Within HSE06, the Zr_In–O_i complex in c-In2O3 (charge 0, spin 1/2, on the In site with 6 O at a mean 2.19 Å, about C1 symmetry, nucleus: In with 6 O at 2.12 to 2.27 Å, 2.59 Å from the atom with the most spin) (remark: this charge is never the stable one; the sign means little, as η is near 1) is found to have a NQCC of ¹¹⁵In of 157 MHz and a nuclear quadrupole coupling asymmetry η of 0.98.